At the ωB97M-V without VV10//ωB97X-D3(BJ) level, gaseous Ni(O)H (name: hydridooxonickel) (remark: a ground state's spin is unsure) shows a permanent dipole moment of 1.45 D.